According to DFT (PBEsol), a neutral Cs vacancy in Cs2TeO2F4 (C2/m) (36-atom cell) has a total magnetic moment per cell of 1 Bohr magnetons and a largest on-site spin moment of 0.150 Bohr magnetons.
According to PBEsol+U, the neutral point defect Ca(Pu) in CaPuO4 (R-3m) (24-site supercell) has a total magnetic moment per cell of 3.006 Bohr magnetons and a largest on-site spin moment of 1.379 Bohr magnetons.
At the optPBE-vdW level, the neutral point defect Y(K) (site 1 of 2) in K2YSbS4 (P2/m) (32-site supercell) (remark: doubtful: the moment doesn't fit the electron count, so bands are partly filled on this k-mesh) shows a total magnetic moment per cell of 0.664 Bohr magnetons and a largest on-site spin moment of 0.164 Bohr magnetons.
According to N12, Au substituting for Cu in CuTa2O6 (Imm2) (1 in 4) has a total magnetic moment per cell of 2 Bohr magnetons and a largest on-site spin moment of 0.503 Bohr magnetons.
At the r2SCAN+D3(BJ) level, the point defect Sc(Sn) in Ca2SnO4 (Pbam) (1 in every 4 substituted) shows a total magnetic moment per cell of 1 Bohr magnetons and a largest on-site spin moment of 0.268 Bohr magnetons.
According to HISS, the neutral point defect O(i) in Mn5PtNi6 (Pmmm) (24-site supercell) has a total magnetic moment per cell of 50.3 Bohr magnetons.
At the r2SCAN meta-GGA level, the neutral point defect Cu(i) in Mn2GeI6 (P-31m) (27-site supercell) (remark: not the ground state) shows a total magnetic moment per cell of 29 Bohr magnetons and a largest on-site spin moment of 4.612 Bohr magnetons.
According to r2SCAN meta-GGA, Ge substituting for N in La4NS3Cl3 (P63mc) (1 in 4) has a total magnetic moment per cell of 1 Bohr magnetons and a largest on-site spin moment of 0.365 Bohr magnetons.
According to r2SCAN meta-GGA, a neutral Cu interstitial in MgZn4S3Te2 (Cm) (30-atom cell) (remark: doubtful: the moment doesn't fit the electron count, so bands are partly filled on this k-mesh) has a total magnetic moment per cell of 0.875 Bohr magnetons and a largest on-site spin moment of 0.078 Bohr magnetons.
At the r2SCAN+rVV10 level, the point defect W(Ta) in 1:2 ordered perovskite Ba3CoTa2O9 (1 in every 4 substituted) shows a total magnetic moment per cell of 5 Bohr magnetons and a largest on-site spin moment of 2.451 Bohr magnetons.
At the MVS level, the point defect In(Si) in ZnSiO3 (Pnma) (In doping level: 25%) (remark: doubtful: the moment doesn't fit the electron count, so bands are partly filled on this k-mesh) shows a total magnetic moment per cell of 0.896 Bohr magnetons and a largest on-site spin moment of 0.206 Bohr magnetons.
According to r2SCAN meta-GGA, the point defect Mn(Ca) in scheelite-type CaWO4 (1 in every 8 substituted) has a total magnetic moment per cell of 5 Bohr magnetons and a largest on-site spin moment of 4.551 Bohr magnetons.
At the optPBE-vdW level, the point defect Zn(Ta) in Ba3SrTa2O9 (P-3m1) (1 in every 4 substituted) shows a total magnetic moment per cell of 3 Bohr magnetons and a largest on-site spin moment of 0.520 Bohr magnetons.
At the r2SCAN+rVV10 level, the point defect Hf(Cu) in CuPN2 (I-42d) (1 in every 10 substituted) shows a total magnetic moment per cell of 2.926 Bohr magnetons and a largest on-site spin moment of 0.638 Bohr magnetons.
According to DFT-LDA, N substituting for O (site 2 of 3) in BaWO4 (P21/m) (1 in 16) has a total magnetic moment per cell of 1 Bohr magnetons and a largest on-site spin moment of 0.597 Bohr magnetons.
At the r2SCAN meta-GGA level, F substituting for O (next to 5 Li and 1 Ru) in Li3RuO4 (P2/c) (1 in 16) shows a total magnetic moment per cell of 1 Bohr magnetons and a largest on-site spin moment of 1.654 Bohr magnetons.
At the DFT (PBEsol) level, the point defect Sb(Mg) in MgVO3 (Cmcm) (1 in every 6 substituted) shows a total magnetic moment per cell of 7 Bohr magnetons and a largest on-site spin moment of 0.980 Bohr magnetons.
At the HSE06 hybrid DFT level, the point defect Ta(Al) in MnAl (Pm-3m) (1 in every 16 substituted) (remark: doubtful) shows a total magnetic moment per cell of 58.12 Bohr magnetons.
At the DFT (PBEsol) level, Sb substituting for Si (site 1 of 2) in LaYSiO5 (Pc) (1 in 4) shows a total magnetic moment per cell of 1 Bohr magnetons and a largest on-site spin moment of 0.201 Bohr magnetons.
According to r2SCAN meta-GGA, the neutral point defect Vac(Cl) in KAcCl4 (P4/mmm) (24-site supercell) has a total magnetic moment per cell of 1 Bohr magnetons and a largest on-site spin moment of 0.081 Bohr magnetons.
According to HSE06 hybrid DFT, the point defect Si(In) in ordered In0.5Ga0.5F3 (R-3) (1 in every 4 substituted) (remark: doubtful) has a total magnetic moment per cell of 0.000 Bohr magnetons and a largest on-site spin moment of 0.000 Bohr magnetons.
At the r2SCAN+rVV10 level, Ga substituting for Ge in NiIn2GeO6 (R3) (1 in 4) shows a total magnetic moment per cell of 7 Bohr magnetons and a largest on-site spin moment of 1.679 Bohr magnetons.
According to DFT-LDA, the point defect P(Te) (next to 1 Cd and 3 Hg) in Cd3HgS2Te2 (R3m) (1 in every 8 substituted) (remark: doubtful: the moment doesn't fit the electron count, so bands are partly filled on this k-mesh) has a total magnetic moment per cell of 0.568 Bohr magnetons and a largest on-site spin moment of 0.086 Bohr magnetons.
At the DFT (PBEsol) level, the point defect Cr(Al) in zincblende AlN (1 in every 27 substituted) shows a total magnetic moment per cell of 3 Bohr magnetons and a largest on-site spin moment of 2.384 Bohr magnetons.
At the rev-vdW-DF2 level, the point defect Se(N) (next to 1 C) in CuC2N3 (Cmcm) (1 in every 24 substituted) shows a total magnetic moment per cell of 1 Bohr magnetons and a largest on-site spin moment of 0.286 Bohr magnetons.
At the BEEF-vdW level, the point defect In(Hg) in Rb2K2HgP2 (R-3m) (1 in every 4 substituted) (remark: doubtful) shows a total magnetic moment per cell of 0.460 Bohr magnetons and a largest on-site spin moment of 0.042 Bohr magnetons.
At the HSE06 hybrid DFT level, the neutral point defect Vac(Ga) in In2GaSb3 (Cm) (30-site supercell) (remark: doubtful) shows a total magnetic moment per cell of 1 Bohr magnetons.
At the vdW-DF level, Mn3Al8CdSi (Cm) (dopants on mutually distant sites) (remark: doubtful: the moment doesn't fit the electron count, so bands are partly filled on this k-mesh) shows a total magnetic moment per cell of 6.906 Bohr magnetons and a largest on-site spin moment of 1.418 Bohr magnetons.
At the r2SCAN+D3(BJ) level, the neutral point defect H(i) in BaAu2O2 (I4_1/amd) (30-site supercell) shows a total magnetic moment per cell of 1 Bohr magnetons and a largest on-site spin moment of 0.151 Bohr magnetons.
At the r2SCAN meta-GGA level, the point defect B(Si) in petedunnite (CaZnSi2O6) (1 in every 8 substituted) shows a total magnetic moment per cell of 1 Bohr magnetons and a largest on-site spin moment of 0.482 Bohr magnetons.
According to r2SCAN+SOC, the point defect As(Mg) (6-fold site) in Mg2TiO4 (P4_122) (1 in every 8 substituted) has a total magnetic moment per cell of 1 Bohr magnetons, a largest on-site spin moment of 0.787 Bohr magnetons and a max. abs. orbital moment on a single atom of 0.012 Bohr magnetons.
At the DFT-LDA level, the neutral point defect H(i) in rocksalt KH (32-site supercell) shows a total magnetic moment per cell of 1 Bohr magnetons and a largest on-site spin moment of 0.276 Bohr magnetons.